DFT results

PaVO5 (Pbcm)
functional: r²SCAN
shear modulus: 66 GPa
Young's modulus: 174 GPa

ZrNb₂C₃ (Immm)
functional: r²SCAN
shear modulus: 202 GPa
Young's modulus: 489 GPa